DFT results

At the r2SCAN level, MnTiSb2 in P-3m1 (using the MnHfSb2 cell parameters) shows an average DOS within approximately ±0.2 eV of the Fermi level of 0.383 states/eV per atom, a mean Fermi speed of 4.090 10⁵ m/s, a near-E_F spin polarization of -0.33 %, a Hill-averaged shear modulus G_H of 37.35 GPa, a Hill Young's modulus E_H of 90.48 GPa and an elastic tensor component C11 of 93.99 GPa.